HISS gives the (110) PtPdTe4 surface (space group C2/m) (d_slab = 11.9 Å) (remark: doubtful: it includes the strain energy of another functional's geometry) a surface energy of 0.63 J/m^2.
PBEsol predicts that the (001) Gd2ZrO5 surface (space group Cmcm) (d_slab = 16.3 Å) has a surface energy of 1.24 J/m^2.
SCAN gives the (100) magnesium selenite surface (space group Pnma) (d_slab = 11.8 Å) (remark: doubtful: it includes the strain energy of another functional's geometry) a surface energy of 0.72 J/m^2.
HISS gives the (110) Rb4KF5 surface (space group I4/m) (d_slab = 12.4 Å) (remark: doubtful: it includes the strain energy of another functional's geometry) a surface energy of 0.27 J/m^2.
EAM (force field) gives the (110) TaPt4 surface (space group I4/m) (d_slab = 13.3 Å) a surface energy of 2.08 J/m^2.
r2SCAN gives the (010) WTi2VC4 surface (space group C2/m) (d_slab = 6.0 Å) a surface energy of 3.33 J/m^2.
rVV10 predicts that the (11-20) InSn surface (space group P-6m2) (d_slab = 19.4 Å) (remark: doubtful: it includes the strain energy of another functional's geometry) has a surface energy of 0.57 J/m^2.
HSE06 gives the (0001) Au3Sb2 surface (space group P-3m1) (d_slab = 8.2 Å) (remark: doubtful: it includes the strain energy of another functional's geometry) a surface energy of 0.87 J/m^2.
optB86b-vdW predicts that the (110) TaPdZn2 surface (space group P4/mmm) (d_slab = 6.1 Å) (remark: doubtful: it includes the strain energy of another functional's geometry) has a surface energy of 2.01 J/m^2.
r2SCAN gives the (100) Mg2CdZnSe4 surface (space group I-42m) (d_slab = 11.8 Å) a surface energy of 1.14 J/m^2.
PBEsol predicts that the (11-20) lithium borocarbide surface (space group P6_3/mmc) (d_slab = 6.9 Å) has a surface energy of 2.98 J/m^2.
HSE06 gives the (001) surface of Ba2PbF6 (space group Immm) (6.4 Å film) a surface energy of 0.47 J/m^2.